Crystal & Symmetry & Theory & Volume [Å³/atom] \\
\hline
Ga$_{3}$BN$_{4}$ & Pmn2$_{1}$ & r2SCAN meta-GGA & 9.8 \\
VP$_{6}$O$_{12}$ & R$\bar{3}$ & r2SCAN meta-GGA & 14.8 \\